Calculated properties

Q: What does PET-OMAD-S+D3(BJ) (machine-learned potential) give for ordered Al0.5Ga0.5N (R-3m, no. 166)?
A: The energy relative to the P-3m1 order is 5.416 meV/atom.

Q: What does optB86b-vdW give for Ta2Sn2S7Se (P3m1, no. 156) (remark: doubtful: it includes the strain energy of another functional's geometry)?
A: The formation energy is -0.78 eV per atom.

Q: What does PET-OMAD-S (machine-learned potential) give for Sn2ZrS4Se2 (C2/m) (remark: doubtful: it includes the strain energy of another functional's geometry)?
A: The formation energy is -0.71 eV per atom.

Task: estimate the GGA-PBEsol result for B1 TlCl (under biaxial strain of +2% in the (110) plane) (remark: without LO-TO splitting).
Answer: highest zone-center phonon 78 cm⁻¹
When unstrained TlCl (Pm-3m) is measured, the zone-centre TO phonon is 63 cm⁻¹ (infrared reflectivity oscillator fit).